First-principles data

the aqueous cleavage of the Ge-Ge bond of GeH2(GeH3)-GeH3 (a cluster model of germanium) by water, 4 further explicit waters, in pure water, direct path with no adduct; LC-ωPBE-D3(BJ)/SMD//B3LYP-D4 (remark: this method missed its lab check); ΔG of the reactant complex vs. separated reactants (25 °C): 19.9 kJ/mol; G(TS1) − G(separated reactants), Ge-O forms, Ge-Ge breaks, 2 H transfers, 25 °C: 181.0 kJ/mol; relative Gibbs energy ΔG of the intermediate (bond cleaved, incoming group bound to the central atom, 25 °C, separated reactants as zero): 179.7 kJ/mol; G_rel of the product complex (25 °C, reference: infinitely separated reactants): 41.7 kJ/mol
CO2 adsorbed on Al/Cu-terminated η2-CuAl(001) (axes b < c < a); detailed balance with unit sticking on optB88-vdW//rev-vdW-DF2 (remark: the same calculation in rev-vdW-DF2 missed its lab check on binding energies); log10 k_des (s⁻¹) at 200 °C: -1.4; log10 k_des (s⁻¹) at 300 °C: 1.7; log10 k_des (s⁻¹) at 400 °C: 3.9
m-hafnium oxide, K_Hf center; hybrid DFT (HSE06); off-center displacement of K (charge state +1): 0.32 Å
antipolar orthorhombic (Pbca) Hf0.5Zr0.5O2, clamped to the polar phase's (101) plane at +1% biaxial strain, in its own lowest orientation, one quasi-random Hf16Zr16O64 cell; HSE06 on r2SCAN+rVV10 geometries (remark: not checked against measurements); energy above the polar Pca2_1 film: -6.3 meV per formula unit
Sb-O cleavage step in aqueous H3PO4 etching of Sb(OH)2-OSb(OH)2, a model cluster for native oxide on an III-V compound of Sb, 3 further explicit waters, etchant at 1 mol/L, associative path; LC-ωPBE-D3(BJ)/SMD//B3LYP-D4 (remark: this method missed its lab check); ΔG of the reactant complex vs. separated reactants (25 °C): 2.6 kJ/mol
Ca substitutional at the Mo site of freestanding single-layer 2H-MoS2; rev-vdW-DF2 (remark: such values missed their lab check); charge-state transition level (−/2−) referenced to the VBM: 1.71 eV; charge-state transition level (−/2−) under the CBM: 0.01 eV; ε(-1/-2) vs. vacuum: -4.45 eV
one Hf atom on a free-standing 1H-TaS2 sheet with an O impurity on one S site of the upper surface; RPBE on rev-vdW-DF2 geometries (remark: the same calculation in r2SCAN+rVV10 missed its lab check); adsorption energy at the most stable site, relative to the isolated atom (positive = bound): 6.80 eV; saddle-point energy for passing through, measured from the free-atom limit: -3.92 eV; relative energy of the deepest site (zero: adatom on pristine sheet): -0.50 eV; saddle-point energy for permeation through the sheet, relative to an adatom on the pristine sheet: 2.38 eV
Al on Si's site near the interface of SiO2 on the polar faces of Al0.25Ga0.75N, 2.4 Å into the amorphous SiO2 from interface 1, the metal face, (0001), of Al0.25Ga0.75N against SiO2, at a site bonded to 4 O; DFT (r2SCAN) (remark: one site in one model; involves a charge at which the stack's own anions bond to each other; the same calculation in HSE06 missed its lab check); defect effective U parameter centered on charge state 0: 0.33 eV
SiO2 over Si3N4, N atom (bonded to 3 Si at 1.66 to 1.84 Å; 2.8 Å from the defect's centre; 0.9 Å into the amorphous Si3N4 from the interface) at an O vacancy (charge -2; 0.4 Å into the amorphous SiO2 from the interface) in a stack; HSE06 ΔSCF (remark: atoms' shifts narrowly missed their lab check; one small model of the interface; the carrier is trapped on other atoms nearby); ΔBE (N 1s, same atom, with defect minus without): -2.73 eV
the reaction HCOOH* → HCO* + OH* on Rh(111) precovered with 1.9 acac per nm², 1.57 nm² cell, acac: acetylacetonate; r2SCAN+rVV10//rev-vdW-DF2 (remark: the same calculation in rev-vdW-DF2 missed its lab check on clean surfaces' barriers; the slab's lower magnetic state isn't used); activation barrier relative to the adsorbed reactant: 0.34 eV; transition-state energy relative to the separately adsorbed products: 0.54 eV
(111)-oriented silicon with hydrogen surface termination outside the reaction site, band of the Si-Si stretch of SiH3 bonded to Si (mixed with the Si-Si stretch of SiH2 bonded to two Si; motion of the slab's own bonds; one mode per cell) at the reacting site after the step Si2H6(g) → Si2H5* + H* (at two neighbouring top atoms (bare Si and bare Si)), 1.2 nm² cell; rev-vdW-DF2 (remark: the product may have lower forms); mean length of the bonds involved in the stretch: 2.349 Å
elementary step Zn(C2H5)* → Zn* + C2H5* on the (111) surface of platinum; rev-vdW-DF2 (remark: this method missed its lab check; no saddle, as the path falls straight to the products); maximum energy along the proposed reaction path, relative to the adsorbed reactant: 0.14 eV
short-circuited W(110)/Hf0.5Zr0.5O2(001)/W(110) capacitor with a polar Pca2_1 film, 8 cation planes thick, ordered alloy, bcc W strained to fit the film, abrupt single-domain model, polarization counted from cubic fluorite, with Ru in place of the metal of the electrode's first plane at its top interface; LDA on r2SCAN+rVV10 geometries (remark: not checked against measurements; an electrode reconstructed); ferroelectric modulation of the two-interface mean electron barrier (P↑ minus P↓): 0.05 eV; energy difference between polarization states (up minus down): -0.65 J m⁻²
the aqueous oxidation of the Ge-Si bond of Ge(SiH3)(OH)2-SiH3 (a cluster model of SiGe) by H2O2, 6 further explicit waters, etchant at 1 mol/L, multistep oxidation; r2SCAN-D4/SMD//B3LYP-D4 (remark: this method missed its lab check; in ωB97M-V/SMD it lies below a neighboring minimum, so is no barrier from that side); free energy of activation from the separated reactants to the first transition state at 25 °C (Si–O bond formation with 2 hydrogen transfers): 57.3 kJ/mol; Gibbs free energy change from the isolated reactants to the second transition state (hydrogen transfer) at 25 °C: 61.2 kJ/mol
the reaction MoOCl4* → MoOCl3* + Cl* on Si-terminated Mo3Si(110) precovered with 7.4 Cl per nm², 1.35 nm² cell; harmonic transition-state theory on optB88-vdW//rev-vdW-DF2 (remark: the same calculation in rev-vdW-DF2 missed its lab check on clean surfaces' barriers; the layer rearranges into a higher form than its reference, and a lower one may exist; any barrier to entering the layer is left out; only an estimate, as no saddle converged; may be too fast, as any rise to the separated fragments isn't counted); log10 of the unblocked reaction probability per gas-surface encounter at 300 °C (no blocking by the layer): -8.8
(0001) face of beta-Si3N4 bearing 6.0 OH and 6.0 NH species per square nanometre, C atom (in C12H33N4Zr; bonded to 3 H and N; C-N 1.44 Å; one of 3 alike) of reacted Zr(NEtMe)4 (turned into C12H33N4Zr (with H from the slab, on O)), coverage 0.67 per nm²; r2SCAN on r2SCAN+rVV10 geometries (remark: the surface is metastable, as it has a lower form; other products may be lower); Bader charge on C in the ground state: 0.38 e; q_Bader(C) with the core hole (hole charge included): -0.74 e; Bader electrons gained by the adsorbate upon core-hole creation (overestimates the charge transfer): 0.08; initial-state ΔBE(C 1s) range across like atoms (max − min): 0.37 eV
surface-hydroxylated m-ZrO2(-111) (4.5 OH_br/nm²), C atom (bonded to 3 H and C; one of 2 alike) of intact adsorbed Hf(MeCp)2Me(OMe), coverage 0.75 per nm²; r2SCAN ΔSCF on r2SCAN+rVV10 geometries (remark: not checked against measurements); core-level C 1s binding-energy shift (relative to C bonded to 3 H and C in gaseous Hf(MeCp)2Me(OMe)): -0.72 eV; initial-state part of the C 1s shift (relative to C bonded to 3 H and C in gaseous Hf(MeCp)2Me(OMe)): 0.42 eV; final-state (screening) part of the C 1s shift (relative to C bonded to 3 H and C in gaseous Hf(MeCp)2Me(OMe)): -1.14 eV
molybdenum phosphide (space group P-6m2), diffusion of interstitial lithium; DFT (r2SCAN); lithium Bader net charge in the minimum-energy state: 0.77 e; Li magnetic moment in the lowest-energy configuration: 0 Bohr magnetons; relaxation volume in the lowest-energy state: 7.3 Å³; shortest Li-P distance in the lowest-energy state: 2.03 Å; shortest Li-Mo distance in the lowest-energy state: 2.48 Å
interstitial Ca atom in phosphosilicate glass with P/Si ratio 1/8, mean over cells' lowest sites; DD-PBE0 on r2SCAN geometries (remark: not checked against measurements; the glass is a bond-switching model); charge-state transition level (2+/0) referenced to the VBM: 5.52 eV
aqueous conversion of [Y(C6H4O2)(OH)(H2O)5] (dodecahedral, singlet, ligand bound by 2 phenolic O) to [Y(C6H4O2)(OH)(H2O)3] (octahedral, singlet, ligand bound by 2 phenolic O), balanced by liquid water; ligand, in any protonation state: catecholate; LC-ωPBE-D3(BJ)/SMD//B3LYP-D4 with no outer waters (remark: not checked against measurements); standard Gibbs energy difference (products − reactants) at 25 °C: -7.9 kJ/mol
AcOH adsorbed on the bare InAs(110) surface, coverage 0.64 per nm², intact; ωB97M-V//r2SCAN+rVV10 (remark: the same calculation in r2SCAN+rVV10 missed its lab check); adsorption energy E_ads (negative = exothermic): -1.04 eV
Ru (space group P63/mmc), cleavage through a sheet of Pb on Ru sites in the (0001) plane, 3.95 Pb per nm² or 1 per 4 primitive cells of the plane, neutral cell, cut between atomic planes 2.13 Å apart; PBEsol on rescaled r2SCAN geometries (remark: the same calculation in r2SCAN missed its lab check; may be of another magnetic state); E_seg per Pb atom (bulk → relaxed cleavage surface, negative values weaken cohesion): -3.57 eV; change in relaxed work of separation ΔW_sep/W_sep,0 relative to the pure crystal: -37.2 %
V_O near the a-Al2O3/1L-MoS2 interface, 2.1 Å into the amorphous Al2O3 from interface 1, at a site bonded to 3 Al; r2SCAN+rVV10 (remark: one site in one model; shallow levels aren't counted; a nearby site is lower; a lower state of another sort isn't counted; includes a wider rearrangement of the stack; a lower structure may be missing); most stable charge state for EF at the valence band maximum of monolayer MoS2: 2 e; q_stable (EF = E_CBM of monolayer MoS2): 0.00 e
amorphous Hf2Si2O5N2, reaction Si-O + HBr → Si-Br + H-O of one molecule with one Si-O bond, at one 1.61 Å bond picked for a low transition state, with the attacked Si bonded to 3 O and 1 N, and the leaving O to 2 Si at an angle of 176° to the bond; PBE0-D3(BJ) on r2SCAN+rVV10 geometries (remark: barely checked against measurements; a learned potential made the glass; probably about 0.2 eV too low, to judge by coupled cluster on molecules; the search is unsure in glasses with a metal; the attacked bond doesn't fully break); TS energy (relative to the isolated molecule and bare glass): 1.07 eV
rutile (titanium dioxide), Tc_Ti center, net spin 2 μB at charge +1 and 3 μB at charge 0; HISS (remark: depends on the cell's size; such values missed their lab check); classical (Franck-Condon) emission energy for radiative electron capture at charge +1: 1.43 eV; vertical absorption energy for exciting an electron from the defect at charge 0 to the conduction band: 3.52 eV
elementary step Si3H8* → SiH3SiH2* + SiH3* on the Si-terminated C54-TiSi2(111) slab bearing 10.3 CH3 species per nm², 1.36 nm² cell; harmonic transition-state theory on optB88-vdW//rev-vdW-DF2 (remark: the same calculation in rev-vdW-DF2 missed its lab check on clean surfaces' barriers; the surface itself rearranges; it may split as it lands; the layer has a lower arrangement that the search missed; may include a further rebuilding of the surface; only an estimate, as no saddle converged); log10(kf/s⁻¹) at 200 °C: -18.1; log10(kf/s⁻¹) at 300 °C: -12.7; log10(kf/s⁻¹) at 400 °C: -8.8
CdMg3Te4 (space group P-43m), Ir_Cd center, an ordered alloy; DD-RSH-CAM (remark: spin-orbit coupling matters here, and is left out; less sure for a partly filled d or f shell); charge-state transition level (+/0) referenced to the VBM: 0.69 eV; charge-state transition level (+/0) under the CBM: 2.67 eV; charge-state transition level (0/−) referenced to the VBM: 2.38 eV; charge-state transition level (0/−) under the CBM: 0.97 eV
bare GaN(10-10), band of the symmetric Si-C stretch of CH3 bonded to Si (one mode per cell) at the reacting site after the step SiMe3(NMe2) → SiMe3* + NMe2*, 1.0 nm² cell; DFT-PBEsol (remark: the product may have lower forms); mean length of the bonds involved in the stretch: 1.895 Å
wurtzite aluminum nitride, (H_i + Ca_Al) complex, charge +1, spin 1/2, about C1 symmetry, nucleus: N with 4 Al at 1.86 to 1.90 Å, 2.8 Å from the atom with the most spin; DD-PBE0 on HSE06 geometries; isotropic part of the nitrogen-14 hyperfine tensor: 3.98 MHz; dipolar hyperfine coupling T of ¹⁴N (A∥ = A_iso + 2T): 3.38 MHz; ¹⁴N nuclear quadrupole coupling constant: -0.10 MHz; integrated spin magnetization in the atom's Voronoi volume: 0.059 electrons
elementary step (CH3)2NNH2* → N(CH3)2* + NH2* over Ir(111) in the presence of 2.9 preadsorbed PF3 species per nm², 1.03 nm² cell; r2SCAN+rVV10//rev-vdW-DF2 (remark: the same calculation in rev-vdW-DF2 missed its lab check on clean surfaces' barriers; any barrier to entering the layer is left out); transition-state energy referenced to the vapor-phase reactant: -1.92 eV
amorphous Ga-Zn oxide (Ga:Zn = 2:1), Ga atom (with a share of the trapped electrons; neighbours O at 1.88, 1.89 and 1.95 Å; nearest metal Ga at 2.62 Å; 1.5 Å from the defect) at an O vacancy (charge 0; the missing O was bonded to 2 Ga and 1 Zn; nearest metals Ga at 1.5 Å, Ga at 1.5 Å, Zn at 2.3 Å, Ga at 2.9 Å and Ga at 3.3 Å); DFT (r2SCAN) (remark: not checked against measurements; a learned potential made the glass; with the core hole its sign may differ); initial-state Ga 1s binding energy relative to the average for gallium in the defect-free film: 0.15 eV; initial-state ΔBE(Ga 1s) vs. the same atom without the defect: 0.23 eV
bare Al(111), ordered monolayer of the carboxylic acid C13H10O2 (R-COOH → RCOO* + ½ H2, R = biphenyl-4-yl), 3.63 molecules per nm², 1 per cell; rev-vdW-DF2 (remark: this kind of calculation missed its lab check; such changes were mostly too negative; a thicker slab binds a little more weakly); change in work function after coating (Δφ): -1.25 eV